Calculated properties

Q: What does r2SCAN give for BiTeO₄ [C2]?
A: The NN Te–O separation is 1.89 angstrom and the NN Bi–O separation is 2.18 angstrom.

Task: estimate the r2SCAN+U result for K₂Co₃V₂O₈(OH)₂ [C2/m].
Answer: NN O–H separation 0.97 angstrom, NN V–O separation 1.68 angstrom, NN Co–O separation 2.04 angstrom and NN K–O separation 2.65 angstrom

Task: estimate the r2SCAN+rVV10 result for ordered SnSe₀.₂₅S₀.₇₅ [Pm].
Answer: NN Sn–S separation 2.62 angstrom and NN Sn–Se separation 2.75 angstrom

Task: estimate the r2SCAN result for cubic CuIr₂S₄.
Answer: NN Cu–S separation 2.30 angstrom and NN Ir–S separation 2.37 angstrom

Task: estimate the r2SCAN result for La₄FeOS₆ [Cm].
Answer: NN Fe–S separation 2.18 angstrom, NN La–O separation 2.36 angstrom and NN La–S separation 2.84 angstrom

Task: estimate the r2SCAN result for Hf₄C₃ [R-3m].
Answer: NN Hf–C separation 2.24 angstrom

Task: estimate the r2SCAN result for CaSnV₂O₈ [C2/m].
Answer: NN V–O separation 1.63 angstrom, NN Sn–O separation 2.04 angstrom and NN Ca–O separation 2.36 angstrom

Q: What does r2SCAN give for Mg₃MoO₆ [R-3]?
A: The NN Mo–O separation is 1.91 angstrom and the NN Mg–O separation is 2.01 angstrom.

Task: estimate the r2SCAN result for Tl₂CrO₄ (thallous chromate) [C2/m].
Answer: NN Cr–O separation 1.64 angstrom and NN Tl–O separation 2.64 angstrom

Q: What does r2SCAN give for ZnGaPS [R3m]?
A: The NN Ga–P separation is 2.34 angstrom, the NN Zn–P separation is 2.34 angstrom and the NN Ga–S separation is 2.35 angstrom.

Task: estimate the r2SCAN+rVV10 result for RbLaS2 [R-3m].
Answer: NN La–S separation 2.91 angstrom and NN Rb–S separation 3.36 angstrom

Task: estimate the r2SCAN+U result for beta-ferrous molybdate [C2/m].
Answer: NN Mo–O separation 1.74 angstrom and NN Fe–O separation 2.05 angstrom